First-principles data

The Ti_Hf defect in o-HfO₂ (Pca2₁) (net spin 2 μB at charge +2 and 1 μB at charge +1) was studied in HSE06 + one-dimensional multiphonon theory (remark: the same atoms are lower as another defect; such values missed their lab check badly, and real capture can be far faster), where its direct multiphonon hole capture cross-section at 300 K, charge state +1 equals 4.5e-18 cm², its direct multiphonon hole capture cross-section at 150 K, charge state +1 equals 1.3e-19 cm², its direct multiphonon hole capture cross-section at 450 K, charge state +1 equals 2.3e-17 cm², its C_p (300 K, direct multiphonon capture, defect charge q = +1 before capture) equals 2.8e-11 cm³/s and its local Arrhenius activation energy of the cross-section for capturing a hole at charge +1, near 300 K equals 0.12 eV.